| compound | case | theory | remark | arithmetic mean of the Voigt and Reuss bulk moduli [GPa] | polycrystalline shear modulus in the Hill approximation [GPa] |
|---|---|---|---|---|---|
| Co-doped polar orthorhombic Hf₀.₅Zr₀.₅O₂ (Pca2₁) with Co on 9.38% of cation sites and charge-compensating vacancies on 4.69% of O sites | no applied stress, one SQS realization with cell contents Zr₁₅Hf₁₄Co₃O₆₁ | r2SCAN+rVV10 | not checked against measurements | 198 | 83 |
| Hf₀.₅Zr₀.₅O₂:Sn (Pca2₁, Sn on 12.5% of cation sites) | no applied stress, one SQS realization with cell contents Hf₁₄Zr₁₄Sn₄O₆₄ | LDA | not checked against measurements | 210 | 110 |
| monoclinic (P21/c) HfO2 with Al on 3.12% of the cation sites and Ta on 3.12% of the cation sites | stress-free, one quasi-random Hf30AlTaO64 cell | r2SCAN+rVV10 | not checked against measurements | 197 | 102 |
| Pca2₁ HfO₂ with In on 12.5% and Ta on 12.5% of the cation sites | no applied stress, one SQS realization with cell contents Hf₂₄In₄Ta₄O₆₄ | r2SCAN | not checked against measurements | 195 | 107 |